Simulation summary

OsC3O3I2 (C2/m)
functional: r²SCAN+rVV10
me* (DOS): 5.1 mₑ
Nc at 300 K: 2.9e+20 cm⁻³
energy separation to the next conduction band: 0.32 eV
effective mass of holes: 6.5 mₑ
hole density-of-states effective mass: 9.7 mₑ
effective density of states for holes at T = 300 K: 7.6e+20 cm⁻³

MgMn₂P₂O₈ (P-1, no. 2)
functional: r²SCAN+U
avg. Bader vol. (Mg): 4.9 Å^3
avg. Bader vol. (Mn): 11.5 Å^3
avg. Bader vol. (P): 2.8 Å^3
avg. Bader vol. (O): 15.3 Å^3

Cs3In2PuBr9 (C2/m)
functional: r²SCAN+U
Pu spin moment magnitude (with SOC): 4.66 μ_B

La₂CaN (R3m, no. 160)
functional: r²SCAN+rVV10
real permittivity ε′ at 633 nm: -3.5
optical dielectric constant (imaginary part, 633 nm): 7.9

Ni₂MoB₄ (Immm, no. 71)
functional: DFT (r2SCAN)
imaginary part of the interband dielectric function at 0.5 eV: 63
imaginary part of the interband dielectric function at 0.75 eV: 44
imaginary part of the interband dielectric function at 1 eV: 37
imaginary part of the interband dielectric function at 1.25 eV: 27
imaginary part of the interband dielectric function at 1.5 eV: 20
imaginary part of the interband dielectric function at 2 eV: 16

Sn₄Ir₆La (P-6m2, no. 187)
functional: DFT (r2SCAN)
shear modulus μ: 59.7 GPa
E: 162 GPa
transverse contraction ratio: 0.36
ρ: 14.3 g/cm3
bulk modulus: 188 GPa
universal elastic anisotropy index: 0.03

NaK₂BrF₂ (P4/mmm, no. 123)
functional: r²SCAN shifted to the HSE06 gap
ordinary-ray index of refraction at a wavelength of 589 nm: 1.54
refractive index n in the crystallographic c direction at λ = 589 nm: 1.55

As2S3 (Pnma)
functional: r²SCAN+rVV10
effective mass of electrons along the crystallographic b axis: 0.14 mₑ
electron mass parallel to the c-axis: 0.89 mₑ
electron effective mass along [100]: 7.9 mₑ

InTi₄Zr (Cmmm, no. 65)
functional: DFT (r2SCAN)
per-atom electron population of the occupied Zr(4d) states: 3.3
band center ε_4d − EF of occupied Zr states: -1.43 eV
per-atom electron population of the occupied Ti(3d) states: 2.9
band center ε_3d − EF of occupied Ti states: -1.19 eV
per-atom electron population of the occupied In(5s) states: 1.2
band center ε_5s − EF of occupied In states: -6.26 eV

Al₅ZnY₆ (Cmmm, no. 65)
functional: DFT (r2SCAN)
ρλ along the worst axis: 28.1 ×10⁻¹⁶ Ω m²

Fe₆YGe₆ (Cmcm, no. 63)
functional: DFT (r2SCAN)
shear modulus μ: 81.6 GPa
E: 202 GPa
transverse contraction ratio: 0.24
ρ: 7.70 g/cm3
bulk modulus: 128 GPa
universal elastic anisotropy index: 0.28

AlPb₄Sb₃O₁₃ (R3m, no. 160)
functional: DFT (r2SCAN)
EFG Vzz (Al): -0.125 ×10²¹ V/m²
(Vxx − Vyy)/Vzz at the Al site: 0.00
magnitude of the Al quadrupole coupling constant: 0.444 MHz
highest Al NQR frequency: 0.133 MHz
EFG Vzz (Sb): -13.6 ×10²¹ V/m²
(Vxx − Vyy)/Vzz at the Sb site: 0.04

Sr₂Na₃F₇ (I4/mmm, no. 139)
functional: DFT (r2SCAN)
ΔE(VB1–VB2): 0.00 eV

Ti3Ni7 (P-1)
functional: DFT (r2SCAN)
closest Ni–Ni contact distance: 2.36 Å
first-neighbor distance r(Ti–Ni): 2.45 Å

Zn₅Zr₄Ca (P4/mmm, no. 123)
functional: DFT (r2SCAN)
abs. cross section per particle volume (small sphere in water, 400–700 nm): 15 μm²/μm³
abs. cross section per particle volume (small sphere in water, 700–1350 nm): 4.9 μm²/μm³

SrZn (P63/mmc)
functional: r²SCAN+rVV10
spectral reflectance R(λ) at 450 nm: 61 %
spectral reflectance R(λ) at 550 nm: 68 %
spectral reflectance R(λ) at 633 nm: 72 %
spectral reflectance R(λ) at 650 nm: 72 %